Simulation summary

ordered WTe0.75S1.25, ultrathin sheet by DFT (PBEsol) (remark: doubtful) -> work function Φ 5.1 eV
HfSTe, ultrathin sheet, under an in-plane biaxial strain of -1.2% by DFT (PBEsol) (remark: doubtful) -> work function Φ 4.6 eV
Mo2ReS8W, ultrathin sheet by DFT (PBE) -> work function Φ 4.3 eV
NiTe, ultrathin sheet, under an in-plane biaxial strain of +3.6% by r2SCAN meta-GGA -> work function Φ 4.5 eV